DFT results

When ReW₂SSe₅ in Cm, No. 8 ((001) biaxial strain, ε = +3%) is calculated with r²SCAN+D3(BJ), the distance from rhenium to the furthest atom in its first coordination sphere is 2.548 angstrom and the relative change in the (001) interplanar spacing is -1.944 %. We ran DFT-PBEsol on NiTi₄InSe₈ in F-43m, No. 216 and found that its crystal density is 5.637 g/cm^3, its nearest-neighbor distance averaged over all atoms is 2.438 angstrom, its lattice constant a is 10.55 angstrom and its mean distance d_avg of the 6 nearest atoms from the Ti site is 2.589 angstrom. When CoIrScB₂ in I-4m2, No. 119 is calculated with r²SCAN+rVV10, the formation energy per atom is -0.67 eV/atom. When an isolated sheet of Ga₄TeSeS₂ (uniaxial strain εxx = -0.75%, x ∥ shortest lattice vector) is calculated with HSE06+D3(BJ) (remark: doubtful), the ionization energy is 5.92 eV. When MoFeCo4Al2 in R-3m is calculated with AM05, the DOS within ~0.2 eV of EF is 0.754 states/eV per atom, the spin polarization ratio near the Fermi energy is 0.23 % and the maximum atom-resolved spin moment is 2.808 Bohr magnetons. We ran WC on PdRh₃ in Imm2, No. 44 (remark: doubtful: it includes the strain energy of another functional's geometry) and found that its formation energy per atom is 0.11 eV/atom. When Al₂W₃Ta₂ in R-3m, No. 166 is calculated with HSEsol+SOC, the mean atomic volume is 15.9 Å3/atom. When In3GaAs4 in I4/mmm (at 1.5 GPa) is calculated with DFT (LDA), the DOS within ~0.2 eV of EF is 0.545 states/eV per atom.